Calculated properties

gaseous NiCl2(thf), thf: tetrahydrofuran by r2SCAN-D4//PBE0-D3(BJ) → energy of the broken-symmetry singlet relative to the triplet 57.7 kJ/mol
gaseous [WF5]2 by ωB97M-V//PBE0-D3(BJ) (remark: a ground state's spin is unsure) → energy of the broken-symmetry singlet relative to the triplet 0.7 kJ/mol
gaseous CrO2 by r2SCAN-D4//PBE0-D3(BJ) → energy of the broken-symmetry singlet relative to the triplet 20.9 kJ/mol
gaseous NiHBr by ωB97M(2)//PBE0-D3(BJ) (remark: the program warned about an electronic state) → energy of the broken-symmetry singlet relative to the triplet 22.5 kJ/mol
gaseous [V(SH)4]2 by PBE0-D3(BJ) (remark: a ground state's spin is unsure) → energy of the broken-symmetry singlet relative to the triplet 0.9 kJ/mol
gaseous NiO by ωB97M-V//PBE0-D3(BJ) → energy of the broken-symmetry singlet relative to the triplet 42.1 kJ/mol
gaseous MoH4 by ωB97M(2)//PBE0-D3(BJ) → energy of the broken-symmetry singlet relative to the triplet 41.2 kJ/mol
gaseous MoCl4(PMe3)2 by PBE0-D3(BJ) → energy of the broken-symmetry singlet relative to the triplet 40.0 kJ/mol
gaseous ReI5 by ωB97M(2)//PBE0-D3(BJ) → energy of the broken-symmetry singlet relative to the triplet 22.9 kJ/mol
gaseous NiI2 by ωB97M-V//PBE0-D3(BJ) → energy of the broken-symmetry singlet relative to the triplet 63.0 kJ/mol
gaseous MoHCl3(PMe3)2 by PBE0-D3(BJ) → energy of the broken-symmetry singlet relative to the triplet 25.4 kJ/mol
gaseous MoCl4 by ωB97M-V//PBE0-D3(BJ) → energy of the broken-symmetry singlet relative to the triplet 30.9 kJ/mol